First-principles data

AsOF [P2$_1$/c, No. 14], P dopant on an As site, 1/8 substitution
functional: MACE-MPA-0+D3(BJ) (machine-learned potential)
remark: doubtful: it relaxed to a cell whose proportions differ from the given one's by over 8%
substitution energy E$_{sub}$: -1.02 eV

hP12-WB$_2$, Au dopant on a W site, with 25% gold
functional: r2SCAN
density of states within about 0.4 eV of the Fermi energy: 0.256 states/eV per atom

ZrTiV4N2 [Imma]
functional: PBEsol
density of states within about 0.4 eV of the Fermi energy: 0.824 states/eV per atom
formation energy referenced to the P4/nmm phases of TiV$_2$N and ZrV$_2$N: 30.42 meV atom⁻¹

Zr$_2$AgIn [P4/mmm, No. 123], neutral Zr monovacancy, simulation box of 32 atoms
functional: r2SCAN
density of states within about 0.4 eV of the Fermi energy: 0.783 states/eV per atom

Ca$_5$ZnO$_6$ [C2/m, No. 12]
functional: r2SCAN
atomic volume: 13.1 Å^3/atom

K$_2$HOBr [P2$_1$/m, No. 11], (100) face, 19.0 Å thick film
functional: LAK
VBM depth below vacuum: 4.77 eV

ScZrF$_6$ [Fm$\bar{3}$m, No. 225], Nb dopant on a Zr site, 1/4 substitution
functional: WC
density of states within about 0.4 eV of the Fermi energy: 0.600 states/eV per atom

HfIr8 [I4/mmm], (110) surface, 11.6 Å film
functional: HSE06
work function Φ: 5.22 eV

TaS$_2$ [R$\bar{3}$m, No. 166], Sn dopant on a Ta site, 1/8 substitution
functional: PET-OMat-S (machine-learned potential)
remark: doubtful: it includes the strain energy of another functional's geometry
substitution energy E$_{sub}$: 3.00 eV

PbSnSTe [Pmm2]
functional: PBEsol
atomic volume: 28.5 Å^3/atom

Zr3PtPd2Al3 [P31m], Cu substituting for Pd, 1 in 6
functional: HSE06
density of states within about 0.4 eV of the Fermi energy: 0.533 states/eV per atom

CoAu$_2$CuSn$_4$ [P3m1, No. 156], (11$\bar{2}$0) face, 4.1 Å thick film
functional: r2SCAN
density of states within about 0.2 eV of the Fermi energy: 0.544 states/eV per atom

Co$_8$Si [I4/mmm, No. 139]
functional: PBEsol
transverse wave speed c$_T$ in a polycrystalline solid: 3.532 km/s
elastic Debye temperature θ$_D$: 538.9 K

AgCu$_2$PS$_4$ [Pmn2$_1$, No. 31], Te dopant on a Cu site, 1/8 substitution
functional: r2SCAN+rVV10
computed maximum gap around the Fermi energy: 1.233 eV
computed energy separation between the highest filled and lowest empty states: 0.168 eV

AgSbO$_3$ [C2/m, No. 12], neutral O monovacancy (site 2 of 2), supercell size: 30 atoms, reference: pure elements
functional: r2SCAN
ΔE$_f$: 3.35 eV

Ti$_3$Al [P6$_3$/mmc, No. 194], Rh dopant on an Al site, 1/6 substitution
functional: r2SCAN+SOC
substitution energy E$_{sub}$: 0.52 eV